First-principles data

Within DFT-r2SCAN, Nb2TiVO8 (Cm) (remark: doubtful: it includes the strain energy of another functional's geometry) is found to have a formation energy of -2.87 eV per atom.
monoclinic ordered Si0.5Ge2.5N4 (Pm) was studied in DFT-PBEsol (remark: doubtful), where its formation energy equals -0.30 eV per atom.
CdSnO3 (Cm) was studied in PBE+D3(BJ), where its formation energy equals -1.23 eV per atom.
Within DFT-PBE, rhombohedral Tl3BiSe3 (R3m) is found to have a formation energy of -0.35 eV per atom.